According to r2SCAN molecular dynamics, one impact of a neutral 15 eV Ar atom on amorphous SiO2 with 4.1 Si-CH3 per nm² (incident along the normal, aimed at a point 0.1 Å from the highest Si atom, on a line that passes 1.28 Å from H 1.7 Å above the top and 1.40 Å from C 0.8 Å above the top, slab at 0 K) (remark: the total energy wasn't well conserved; one trajectory, not a mean; a learned potential made the glass) has a max. recoil energy (target O atoms) of 1.54 eV, a max. recoil energy (target Si atoms) of 1.60 eV, a max. recoil energy (target C atoms) of 2.32 eV and a max. recoil energy (target H atoms) of 0.44 eV.

According to r²SCAN, Ca/Sn co-substituted wurtzite GaN with cation-site fractions of 16.7% Ca and 16.7% Sn (σ = 0, Ga32Ca8Sn8N48 SQS (one configuration), homogeneous P reversal, wurtzite → h-BN-like → inverted wurtzite) (remark: the same calculation in r2SCAN+rVV10 missed its lab check; real films switch at far lower fields) has a forward intrinsic coercive field (maximum-slope estimate from the switching path) of 31.5 MV/cm and an intrinsic E_c from the steepest slope of the path (backward) of 30.6 MV/cm.

According to ωB97M-V/SMD//B3LYP-D4 with no outer waters, the aqueous conversion of [Pb(HPO4)(H2O)4] (roughly square pyramidal, singlet, ligand bound by 1 phosphoryl O, protonated at phosphoryl O) to [Pb(HPO4)(H2O)3] (pyramidal, with the ion at the apex, singlet, ligand bound by 1 phosphoryl O, protonated at phosphoryl O) (balanced by liquid water; ligand, in any protonation state: phosphate) (remark: not checked against measurements) has a ΔG°(25 °C) of -11.7 kJ/mol.

At the r2SCAN ΔSCF on r2SCAN+rVV10 geometries level, a Si atom (in C6H16NSi; bonded to 2 H and N, and to O and Cu of the surface) of reacted SiH3(NiPr2) (split into C6H16NSi (on Cu and O) and H (on Cu)) on pristine Cu2O(111) (at a coverage of 0.81/nm²) (remark: its lab check passed, but had no case like this; another termination may be more stable; the surface is metastable, as it has a lower form; includes a rearrangement of the slab; other products may be lower) shows a Si 2p3/2 binding energy (referenced to the vacuum level of the adsorbate-free surface, calibrated to one measured line) of 106.76 eV.

According to DD-PBE0 on r2SCAN geometries, an extra Rh atom in amorphous Al2SiO5 (mean over cells' lowest sites) (remark: not checked against measurements; a learned potential made the glass) has a (3+/2+) CTL above the VBM of 1.85 eV, a (2+/1+) CTL above the VBM of 3.39 eV, a (1+/0) CTL above the VBM of 4.88 eV and a (0/1−) CTL above the VBM of 5.43 eV.

At the r²SCAN level, vacancy-mediated La diffusion in AlNTi2 (P63/mmc, hexagonal) (replacing aluminum, with an aluminum-site vacancy as its partner) (remark: not checked against measurements; activation energies built on it missed their lab check) shows a barrier to migration parallel to the (001) plane of 1.30 eV and a peak energy of the highest impurity–vacancy exchange step, measured from the most strongly bound impurity–vacancy pair of 1.30 eV.

At the LAK on r2SCAN geometries level, an In atom (with a share of the trapped electrons; neighbours O at 2.06, 2.09 and 2.15 Å; nearest metal In at 2.92 Å; 1.46 Å from the defect) at an O vacancy (charge 0; the missing O was bonded to 3 In and 1 Ga; nearest metals In at 1.5 Å, Ga at 1.8 Å, In at 2.3 Å, In at 2.4 Å and Zn at 3.0 Å) in a-In–Ga–Zn–O with cation ratio In:Ga:Zn = 3:1:2 (remark: such values missed their lab check, which had only other elements; a learned potential made the glass; it may ionize in a larger cell) shows a ¹¹⁵In quadrupolar coupling constant C_Q of 200 MHz and an electric-field-gradient (EFG) asymmetry η of 0.46.

At the r2SCAN on HSE06 geometries level, the (Ti_Hf–Y_Hf) defect complex in polar orthorhombic hafnium oxide (Pca21, orthorhombic) (charge 0, spin 1/2, about C1 symmetry, nucleus: Hf with 7 O at 2.04 to 2.22 Å, 3.19 Å from the atom with the most spin) (remark: a lower, rearranged state exists; the electron may be partly the host's own) shows a net unpaired spin inside the atomic Voronoi polyhedron of -0.004 electrons.

At the HISS level, an O vacancy in amorphous In-Ga-Zn oxide (In:Ga:Zn = 2:3:1) (174-atom sample no. 8) (remark: a learned potential made the glass; not checked against measurements; corrected for the glass's own relaxation) shows a long-range E_m from the lowest-energy site in the +2 charge state of 1.74 eV.

At the r2SCAN+rVV10//rev-vdW-DF2 level, the reaction Ru(C2H5)Cp(CO)2* → Ru(cyclo[CCHCHCHCH])(C2H5)(CO)2* + H* on Ru(0001) precovered with 3.1 C2H5 per nm² (A = 1.59 nm²) (remark: the same calculation in rev-vdW-DF2 missed its lab check on clean surfaces' barriers; any barrier to entering the layer is left out) shows an E_TS − E(gas-phase reactant) of -2.70 eV.

At the PBEsol on HSE06 geometries level, F on O's site next to Ti on Zr's site in monoclinic ZrO2 (P21/c) (charge -1, spin 1, on the O site with 3 Zr at a mean 2.09 Å, about C1 symmetry, nucleus: F with 2 Zr at 2.15 to 2.26 Å and 1 Ti at 2.20 Å, part of the defect, 2.2 Å from the atom with the most spin) (remark: in a test radical the isotropic part was over 25% off the all-electron value) shows an a_iso(¹⁹F) of 12.5 MHz and an anisotropic hf coupling A_aniso of ¹⁹F (A∥ = A_iso + 2A_aniso) of -3.33 MHz.

According to r2SCAN+rVV10, the reaction Hf-O + CH3OH → Hf-OCH3 + H-O of one molecule with one Hf-O bond in HfSiO4 in non-crystalline form (at one 2 Å bond picked for a low transition state, with the attacked Hf bonded to 6 O, and the leaving O to 1 Si and 1 Hf at an angle of 164° to the bond, in the product) (remark: a learned potential made the glass; other bonds change too) has a Bader charge on the attacked Hf atom of 2.66 e, a Bader charge on the leaving O atom of -1.45 e, a QTAIM charge of the molecule's O atom of -1.24 e and a Bader charge of the transferred hydrogen of 0.63 e.